AgCa₈Cu₃ (P422) / DFT-HSE06 / theoretical electronic band gap: 0.00 eV
NaGaAs (C2/m), -1% biaxial strain in the (001) plane / GLLB-SC / theoretical minimum vertical band gap: 1.037 eV
AlCaF₆ (Fm-3m), [111] axis strained uniaxially by +1.5% / vdW-DF-cx / volume: 17.0 Å³/atom
Mg₃MoP₄ (Pmn2₁), [100] axis strained uniaxially by +1% / PET-OMAD-S (machine-learned potential) / lowest q = 0 optical phonon frequency ν_opt (minus sign if imaginary): 49.07 1/cm
PbSnTe₂ (R3m), [1-100] axis strained uniaxially by -2.4% / optB88-vdW / volume: 34.8 Å³/atom
Sn3S2Se4 (P3m1), +1% uniaxial strain along [0001], other dimensions held / r²SCAN+D3(BJ) / strain energy E_s: 0.207 meV/atom / longitudinal stress in uniaxial tension (+) or compression (−): 0.270 GPa
omega-phase Nb, uniaxially strained by +3% along [1-100], zero transverse strain / DFT-r2SCAN (remark: without LO-TO splitting) / highest-frequency Γ mode without LO–TO splitting: 186 1/cm
InAl3SbAs3 (P3m1) / DFT (LDA) / directional harmonic mean hole mass ⟨1/m_h*⟩⁻¹: 0.200 m_0
Cl₃Li₂Tl (Immm) / DFT-PBEsol / directional harmonic mean hole mass ⟨1/m_h*⟩⁻¹: 0.758 m_0 / Hill-averaged shear modulus G_H: 13.25 GPa / E_VRH: 34.56 GPa / Poisson's ratio (Hill): 0.304 / longitudinal wave velocity of the polycrystalline aggregate: 3.376 km s⁻¹
O₆PbSr₂Ti (C2/m) / HISS / electron effective mass: 0.40 m_0
Cl₆SnZr (R-3), [0001] axis strained uniaxially by -0.8% / DFT (LDA) (remark: without LO-TO splitting) / highest-frequency Γ mode without LO–TO splitting: 332 1/cm
CSe (Pnma), at 0.5 GPa / r²SCAN+D3(BJ) (remark: doubtful) / volume: 25.2 Å³/atom
Ti3AuN (Pm-3m), +3% biaxial strain in the (001) plane / DFT-r2SCAN / density of electronic states g(E) within roughly 0.2 eV on either side of the Fermi level: 0.570 states/eV per atom / spin polarization near the Fermi level: 42.17 % / largest local magnetic moment (spin contribution): 0.320 μB / strain energy E_s: 20.38 meV/atom / mean biaxial stress (tension positive): 8.815 GPa
GePdSiZr (Pmn2₁) / DFT-r2SCAN / lowest q = 0 optical phonon frequency ν_opt (minus sign if imaginary): 50.97 1/cm
Ga₂SSe (R3m), [1-100] axis strained uniaxially by +0.5% / rVV10 / lowest q = 0 optical phonon frequency ν_opt (minus sign if imaginary): 20.96 1/cm
Al₉Ni₂Ti (P-1) / DFT-HSE06 / theoretical electronic band gap: 0.00 eV
Mg₂SeTe (R3m), (0001) biaxial strain, ε = -2.4% / HSE12 / theoretical electronic band gap: 2.79 eV
Al₆Pt₄RhRu (I4/mmm) / vdW-DF3-opt1 / volume: 14.2 Å³/atom
BaCaF₂ (R-3m), [11-20] axis strained uniaxially by +0.8% / SevenNet-l3i5+D3(BJ) (machine-learned potential) / lowest q = 0 optical phonon frequency ν_opt (minus sign if imaginary): 89.26 1/cm
HgPbSe₂ (R3m) / DFT (LDA) / lowest q = 0 optical phonon frequency ν_opt (minus sign if imaginary): 17.36 1/cm
NbPd2Al (P4/mmm) / DFT-HSE06 / volume: 15.0 Å³/atom
AlAs₅GaIn₃ (R3m) / DFT-r2SCAN / E_form: -0.42 eV per atom
Ba₂In₂O₅ (Ima2), (001) biaxial strain, ε = +2% / DFT-r2SCAN / strain energy E_s: 7.697 meV/atom / mean biaxial stress (tension positive): 3.521 GPa
WMo3SSe7 (P3m1) / M06-SX / theoretical minimum vertical band gap: 1.417 eV
Bi₃Ge₂O₁₀Sb (P1) / MACE-MPA-0 (machine-learned potential) / volume: 15.3 Å³/atom
Au₂BaGa₂ (I4/mmm), [001] axis strained uniaxially by +2.25% / mBEEF / volume: 23.1 Å³/atom
SiTe2 (I-42d), -1.6% uniaxial strain along [001] / DFT-r2SCAN / strain energy E_s: 0.336 meV/atom / longitudinal stress in uniaxial tension (+) or compression (−): -0.197 GPa
HfZr5C3N3 (P3m1) / MACE-MPA-0 (machine-learned potential) / volume: 12.7 Å³/atom
Mg₅SSe₄ (Immm), pressurized to 2 GPa / DFT-HSE06 / theoretical electronic band gap: 2.76 eV
CGe₃Pb₄ (P-4m2) / AM05 / theoretical electronic band gap: 0.00 eV
Al₂GaN₃ (Imm2) / DFT-PBEsol / ε_s: 9.1
AsCoTe (Pmn2₁) / DFT-r2SCAN (remark: without LO-TO splitting) / highest-frequency Γ mode without LO–TO splitting: 281 1/cm